DFT results

When Cs$_{2}$PdTeSe (Pmc2$_{1}$) is calculated with r2SCAN+D3(BJ) (remark: doubtful: the cell and its end members may not have kept one structure), the E$_{mix}$ (ref. Cs$_{2}$PdTe$_{2}$ and Cs$_{2}$PdSe$_{2}$, both Pbam) is 5.871 meV atom⁻¹.